elemental manganese (Fm-3m) by DFT-PBE (remark: doubtful) → computed band-gap energy 0.00 eV [expt.: Mn (phase not stated): band gap = 0 eV (a metal, no gap)]